First-principles data

According to DFT-r2SCAN, monoclinic Al₃Fe₂(3 0 1) (C2/m, #12) has a surface energy of 1.60 J/m². According to DFT-r2SCAN, tetragonal Co₃Fe₄Sc(1 0 4) (P4/mmm, #123) has a surface energy of 2.26 J/m². At the DFT-r2SCAN level, rhombohedral Re₅W₃Zr₄(011̄2) (R3̄m, #166) shows a surface energy of 3.05 J/m². According to DFT-r2SCAN, rhombohedral GaNiSb(0001) (R3̄m, #166) (spin polarization neglected) has a surface energy of 0.26 J/m². At the DFT-r2SCAN level, hexagonal Be₃ZnTe₄(101̄0) (P6₃mc, #186) shows a surface energy of 0.36 J/m². At the DFT-r2SCAN level, monoclinic ReCaO₄(1 1 1) (P2₁/c, #14) shows a surface energy of 0.68 J/m². At the r2SCAN+rVV10 level, trigonal Zr₂Sc₇N₆(21̄1̄2) (P3̄1m, #162) shows a surface energy of 1.63 J/m². According to r2SCAN+U, monoclinic Ni₃Mg₁₀O₁₆(0 1 0) (C2/m, #12) (spin polarization neglected) has a surface energy of 1.30 J/m². According to DFT-r2SCAN, the (11-20) surface of ErMgNi (P-62m) (no spin) has a surface energy of 1.13 J/m². According to DFT-r2SCAN, monoclinic Al₇BeMgAg₇Te₁₆(0 0 1) (P2, #3) (remark: may be polar) has a surface energy of 0.36 J/m². At the DFT-r2SCAN level, orthorhombic ThLi₂Te₃(1 0 3) (Fddd, #70) shows a surface energy of 0.35 J/m². According to DFT-r2SCAN, rhombohedral Ga₃₁AuAs₈P₂₄(123̄2) (R3m, #160) has a surface energy of 1.08 J/m². According to DFT-r2SCAN, rhombohedral ScLaSrSiO₆(112̄0) (R3, #146) has a surface energy of 1.35 J/m². At the DFT-r2SCAN level, rhombohedral Ga₅Cd₅Zr₁₆N₈(0001) (R3m, #160) shows a surface energy of 0.87 J/m². At the DFT-r2SCAN level, the (1-13) surface of ZrTi2O6 (P1) shows a surface energy of 1.18 J/m². According to DFT-r2SCAN, rhombohedral Cu₃MnP₂(011̄8) (R3̄m, #166) has a surface energy of 0.65 J/m². According to DFT-r2SCAN, monoclinic ordered In₀.₅Al₀.₅Cl₂(1 2 1̄) (P2₁/c, #14) has a surface energy of 0.07 J/m². According to DFT-r2SCAN, trigonal Al₇CuZr₄(011̄1) (P3̄m1, #164) has a surface energy of 1.90 J/m². According to DFT-r2SCAN, the (131) surface of CsMo2O6 (Cmmm) has a surface energy of 0.53 J/m². At the DFT-r2SCAN level, monoclinic ZnCu₂SiTe₂Se₂(1 0 1) (C2, #5) shows a surface energy of 0.40 J/m². According to DFT-r2SCAN, hexagonal PdFeP(112̄1) (P6̄2m, #189) has a surface energy of 1.12 J/m². At the DFT-r2SCAN level, tetragonal Pd₃Fe(1 0 2) (P4/mmm, #123) shows a surface energy of 1.60 J/m². At the DFT-r2SCAN level, rhombohedral Ti₂PdAsTe₂(011̄8) (R3̄m, #166) shows a surface energy of 0.31 J/m². According to r2SCAN+rVV10, tetragonal Bi₂CuNd(0 0 1) (P4/nmm, #129) (remark: perhaps lowered by a distortion) has a surface energy of 0.86 J/m². At the DFT-r2SCAN level, rhombohedral AcBaS₂(101̄7) (R3̄m, #166) shows a surface energy of 0.65 J/m². According to DFT-r2SCAN, orthorhombic VZnBiCaO₆(1 1 1) (Pnma, #62) has a surface energy of 0.79 J/m². According to DFT-r2SCAN, tetragonal Hf₂C(3 1 0) (P4₂/mnm, #136) has a surface energy of 2.32 J/m². According to DFT-r2SCAN, orthorhombic RuZrTe(0 1 3) (Pnma, #62) has a surface energy of 1.10 J/m². At the r2SCAN+rVV10 level, tetragonal Au₂Nb₃(0 0 1) (I4/mmm, #139) shows a surface energy of 1.97 J/m². At the DFT-r2SCAN level, tetragonal Ir₄TaGe(0 0 1) (I4/mmm, #139) shows a surface energy of 0.42 J/m². According to DFT-r2SCAN, the (0001) surface of KV3S6 (P-62m) has a surface energy of 0.27 J/m². At the DFT-r2SCAN level, monoclinic Ta₃IrLa₂O₁₂(1 0 0) (P2₁, #4) shows a surface energy of 1.41 J/m².